Simulation summary

| crystal | case | functional | remark | result |
|---|---|---|---|---|
| amorphous 2:1:1 indium-gallium-zinc oxide | Ga atom (neighbours O at 1.84, 1.88, 1.88 and 1.93 Å; nearest metal In at 3.16 Å), defect-free, quenched sample 6 | HSE06 ΔSCF on r²SCAN geometries | not checked against measurements; a learned potential made the glass | core-level Ga 2p binding-energy shift (relative to its element's mean in the defect-free film) 0.18 eV |
| single gallium atom substituted into the copper lattice 1.2 Å beneath the (110) face | - | RPBE on rescaled rev-vdW-DF2 geometries | the same calculation in rev-vdW-DF2 missed its lab check on pure metals | substitution energy (Ga taken from gaseous GaH3 minus 3/2 H2, Cu returned to solid Cu) -1.62 eV; segregation energy (from the like site 3.7 Å deep, negative if this site is favored) -0.12 eV |